First-principles data

- B2NP (space group R3m, rhombohedral), (11-20) surface plane, 5.8-Å-thick slab: DFT-HSE06 calculated electronic band gap 2.07 eV